r2SCAN meta-GGA run on molybdenum [Im-3m, cubic], (110) cleavage through a layer of substitutional S on Mo sites, Γ_S = 3.56 nm⁻² (1 per 4 primitive 2D cells), cell charge q = 0, cut between atomic planes spaced by 2.23 Å, post-cleavage state with S on the geometry-optimized surface finished: Bader charge on S = -0.92 e, minimum S-Mo distance = 2.402 angstrom, height h_S above the highest host surface atom = 1.18 angstrom
r2SCAN meta-GGA run on tantalum disilicide [P6_222, hexagonal], S_Si at the (0001) stacking fault, fault vector 1/6[2-1-10] finished: sulfur Bader net charge at the nearest site to the fault plane = -1.09 e, nearest-neighbour distance of S at the site closest to the fault plane = 2.549 angstrom, Bader charge of S far from the fault = -1.08 e, shortest interatomic distance to S at a site far from the fault = 2.545 angstrom, ΔV_rel at a site remote from the fault plane = -0.2 Å^3
r2SCAN on r2SCAN+rVV10 geometries run on low-cristobalite SiO2 (101) facet terminated by single silanols at 4.9/nm², S atom (in a molecule with no bond to the surface; bonded to H and C; accepting an H bond from O) of intact adsorbed BuSH, adsorbed at a surface density of 0.61 × 10¹⁴ per cm² finished: Bader charge on S in the ground state = -0.06 e, Bader charge on S in the core-hole state, including the charge of the hole = -0.06 e, change in adsorbate Bader electron population from the ground state to the core-hole state (overestimates electron transfer) = 0.11
r2SCAN meta-GGA run on 2H-WS2 [P63/mmc], Cl on S's site next to interstitial H, 2H polytype, at the measured lattice, charge 0, atom: S with 3 W at 2.38 to 2.41 Å, 3.7 Å from the defect finished: ground-state Bader charge of S = -0.69 e, S Bader charge variation ΔQ with respect to the perfect lattice = -0.01 e